First-principles data

Within ωB97X-D3(BJ), the transition state of the gas-phase silylation IrCl(CO)3 + SiH4 → Ir(SiH3)(CO)3 + HCl (singlet path, step 1 of 2) is found to have a magnitude of the imaginary frequency of 120 cm-1, a Ir-H distance (additional bond between the two reactants) of 1.80 Å, a Ir-H Mayer bond order (additional bond between the two reactants) of 0.25 and a total Hirshfeld charge on the first reactant's atoms of -0.01 e.
Within DFT-PBEsol, tetragonal ZrO₂ (P42/nmc) doped with nitrogen on 3.12% of the anion sites, charge-balanced by oxygen vacancies on 1.56% of the O sites (lattice-matched to the (111) plane of the polar phase at 0% biaxial strain, in its own lowest-energy orientation, Zr₃₂O₆₁N₂ supercell) (remark: not checked against measurements) is found to have a shortest edge of the pseudocubic cell of 5.079 Å, a middle edge of the pseudocubic cell of 5.082 Å and a longest edge of the pseudocubic cell of 5.168 Å.
A Zn atom (bonded to 4 O; 3.91 Å from the defect) at an O vacancy (charge +2; the missing O was bonded to 1 In and 2 Ga; nearest metals Ga at 1.6 Å, Ga at 2.1 Å, In at 2.3 Å, In at 3.3 Å and Zn at 3.6 Å) in amorphous InGaZnO4 (cooled at 270 K/ps) was studied in HSE06 on r2SCAN geometries (remark: such values missed their lab check; a learned potential made the glass; includes a lasting rearrangement of the glass; the sign means little, as η is near 1), where its quadrupole coupling C_Q of ⁶⁷Zn equals 33.7 MHz.
Within DFT-r2SCAN, Na in an interstitial position (Naᵢ) in B-ditantalum pentoxide [C2/c] is found to have a Bader charge of the Na atom (defect charge +1) of 0.85 e.
the loss of one H atom from adsorbed PH₃ to the Rh(111) surface, leaving PH₂* and H* was studied in RPBE//rev-vdW-DF2 (remark: the saddle is mainly another motion than the bond's breaking), where its activation barrier from the adsorbed reactant equals 0.17 eV and its energy of the transition state relative to the gas-phase reactant equals -0.97 eV.
Within rev-vdW-DF2 on r2SCAN+rVV10 geometries, Ni on free-standing 1L h-BN with a V_B under +6% biaxial strain (tensile) (remark: the same calculation in r2SCAN+rVV10 missed its lab check) is found to have a binding energy (at its deepest site, against the free atom, positive if bound) of 8.24 eV and an energy relative to an adatom on the pristine sheet (at its deepest site) of -6.70 eV.
polar orthorhombic (Pca21) ZrO2 with Gd on 6.25% of the cation sites and Nb on 6.25% of the cation sites (stress-free, one quasi-random Zr28Gd2Nb2O64 cell, single domain, axis 1 the long one and 3 along the polarization as counted from fluorite) was studied in r2SCAN+rVV10, where its clamped-ion piezoelectric constant e33 equals 0.66 C/m², its internal-strain part of the piezoelectric constant e33 equals -2.48 C/m² and its clamped-ion elastic constant C33 equals 419 GPa.
An O atom (bonded to 2 In and 1 Ga; 3.88 Å from the defect) at an O vacancy (charge 0; the missing O was bonded to 1 In, 1 Ga and 1 Zn; nearest metals Ga at 1.5 Å, Zn at 1.7 Å, In at 2.4 Å, Zn at 3.2 Å and In at 3.7 Å) in amorphous In-Ga-Zn-O (In:Ga:Zn = 5:1:6) was studied in DFT-r2SCAN (remark: not checked against measurements; a learned potential made the glass; with the core hole its sign may differ), where its initial-state O 1s binding-energy shift (relative to its element's mean in the defect-free film) equals 0.10 eV and its initial-state O 1s binding-energy shift (relative to the same atom without the defect) equals -0.15 eV.